Computed values

crystal  symmetry  method  volume [Å3/atom]
CsS₃Ta  P6₃mc, No. 186  r²SCAN+rVV10  27.5